First-principles data

r2SCAN run on CuCdPS4 (space group No. 82) finished: density = 3.63 g/cm³, energy above competing phases = -3 meV/atom, cohesive energy = 3.36 eV/atom
PBE run on NpOsPd (space group No. 156) finished: density = 16.13 g/cm³, energy above competing phases = 111 meV/atom, cohesive energy = 5.87 eV/atom, states at Fermi level = 2.20 per eV per atom
r2SCAN run on Mo3Se4S2 (space group Cmcm) finished: density = 5.90 g/cm³, energy above competing phases = -3 meV/atom, cohesive energy = 4.48 eV/atom
HSE06 run on Li4Si (space group P-3m1) finished: density = 0.98 g/cm³
r²SCAN+rVV10 run on Cs4I3F (space group I-4m2) finished: density = 4.44 g/cm³, energy above competing phases = 35 meV/atom, cohesive energy = 3.09 eV/atom
PBE run on CsLi5Se3 (space group No. 129) finished: density = 3.38 g/cm³, energy above competing phases = 16 meV/atom, cohesive energy = 3.07 eV/atom
r²SCAN+rVV10 run on Be3P2 (space group P-4m2) finished: density = 2.27 g/cm³, energy above competing phases = 7 meV/atom, cohesive energy = 4.07 eV/atom; vs observed: Be3P2 (cubic, anti-Mn2O3 type, Ia-3): density 2.25 g/cm³ (298 K)
r2SCAN run on Fe2IrTcO8 (space group No. 2) finished: density = 7.03 g/cm³, energy above competing phases = 47 meV/atom, cohesive energy = 5.18 eV/atom, states at Fermi level = 0.25 per eV per atom
r²SCAN+rVV10 run on LiLuTe2 (space group No. 166) finished: density = 6.63 g/cm³, energy above competing phases = 7 meV/atom, cohesive energy = 4.25 eV/atom
r2SCAN run on Na4Mn2O5 (space group No. 70) finished: density = 3.61 g/cm³, energy above competing phases = -29 meV/atom, cohesive energy = 4.18 eV/atom
r2SCAN run on LiCuTe (space group P4/nmm) finished: density = 5.73 g/cm³, cohesive energy = 3.18 eV/atom
r²SCAN+rVV10 run on ordered Hg0.5Cd0.5Se (space group No. 115) finished: density = 6.81 g/cm³, energy above competing phases = 17 meV/atom, cohesive energy = 2.34 eV/atom
HSE06 run on CdI2-type manganese iodide finished: density = 4.49 g/cm³; vs observed: density 5 g/cm³
r²SCAN+D4 run on SbXeF9 (space group P1) finished: density = 4.16 g/cm³, energy above competing phases = 48 meV/atom; vs observed: SbXeF9 (P21/c): density 3.92 g/cm³ (single crystal, calculated from X-ray cell, X-ray diffraction)
r2SCAN run on KNaSO4 (space group No. 164) finished: density = 2.72 g/cm³, energy above competing phases = 34 meV/atom, cohesive energy = 4.30 eV/atom
r²SCAN+U run on FeNbBr6 (space group No. 5) finished: density = 4.19 g/cm³, energy above competing phases = 25 meV/atom
LDA run on Th7Ru3 (space group P63mc) finished: density = 12.66 g/cm³, states at Fermi level = 1.04 per eV per atom
r2SCAN run on Ni2PdBe2 (space group No. 123) finished: density = 8.00 g/cm³, cohesive energy = 4.57 eV/atom, states at Fermi level = 0.49 per eV per atom
PBE run on beta-indium(III) selenide (space group No. 166) finished: density = 5.48 g/cm³, energy above competing phases = 47 meV/atom, cohesive energy = 2.98 eV/atom; vs observed: In2Se3 (P63/mmc): density 5.67 g/cm³; In2Se3 (phase not stated): cohesive energy 3.05 eV per atom (heats of formation)
r2SCAN run on TiNb2Ru3As3 (space group Imm2) finished: density = 8.15 g/cm³, energy above competing phases = 66 meV/atom, cohesive energy = 5.60 eV/atom, states at Fermi level = 0.66 per eV per atom
r²SCAN+rVV10 run on La2InTe4 (space group I-42d) finished: density = 6.61 g/cm³, energy above competing phases = 108 meV/atom, cohesive energy = 4.38 eV/atom, states at Fermi level = 0.28 per eV per atom
PBE+D3 run on phosphorus oxyfluoride (space group No. 164) finished: density = 2.19 g/cm³; vs observed: POF3 (phase not stated): density 1.7 g/cm³ (at the melting point)
r2SCAN run on MnZn (space group No. 51) finished: density = 7.09 g/cm³, cohesive energy = 2.46 eV/atom, states at Fermi level = 0.33 per eV per atom
PBEsol run on Zr2TiNi9 (space group No. 166) finished: density = 8.62 g/cm³, states at Fermi level = 0.34 per eV per atom
r2SCAN run on HgIn(CO3)2 (space group No. 148) finished: density = 5.53 g/cm³, energy above competing phases = 57 meV/atom, cohesive energy = 4.80 eV/atom
r2SCAN run on yttrium metaborate (space group No. 1) finished: density = 4.31 g/cm³, cohesive energy = 6.86 eV/atom
r2SCAN run on Ca2Co3Ge5 (space group No. 15) finished: density = 6.30 g/cm³, energy above competing phases = 30 meV/atom, cohesive energy = 4.13 eV/atom, states at Fermi level = 0.34 per eV per atom
r2SCAN run on LiNbF6 (space group R-3) finished: density = 3.34 g/cm³, energy above competing phases = -84 meV/atom, cohesive energy = 5.04 eV/atom
r²SCAN+rVV10 run on Rb2TlLuBr6 (space group Fm-3m) finished: density = 4.34 g/cm³, energy above competing phases = 79 meV/atom, cohesive energy = 3.51 eV/atom
r2SCAN run on GdMg3N3 (space group No. 194) finished: density = 4.83 g/cm³, energy above competing phases = 51 meV/atom, cohesive energy = 4.48 eV/atom
r²SCAN+rVV10 run on BaCuF4 (space group No. 36) finished: density = 5.45 g/cm³, energy above competing phases = 0 meV/atom, cohesive energy = 4.73 eV/atom
r²SCAN+U run on CoSi(BO3)2 (space group R-3) finished: density = 4.12 g/cm³